Formula; Theory; Remark; Reaction energy (each species adsorbed separately) [eV]
the reaction Mo(CH2CHCH2)2* + O* → Mo(CH2CHCH2)* + CH2CH(CH2)O* on Mo(110); r²SCAN+rVV10//rev-vdW-DF2; this method puts whole depositions too far uphill; 2.34
the reaction CHCCCH* → CHCCC* + H* on Ru(10-15); optB88-vdW//rev-vdW-DF2; not checked against measurements; 0.04